Simulation summary

(001)-oriented silicon (2×1 surface, bare apart from the active site), band of the Si-H stretch of SiH bonded to three Si (2 modes per cell) at the reacting site before the step H* + H* → H2(g) (at the two atoms of one dimer (Si-H and Si-H)), A_cell = 2.4 nm² / rev-vdW-DF2 / harmonic band position averaged over modes with intensities as weights: 2087 cm^-1
alpha-quartz SiO2 in P3221, C on Si's site next to interstitial H, charge +1, C1 symmetry, local vibrational mode: the 4th highest of 6, mostly of atoms other than the defect's H and C / r2SCAN (remark: its lab check passed, but had no case like this; may lie within the host's longitudinal optical band) / vibrational frequency in the harmonic approximation: 1243 cm^-1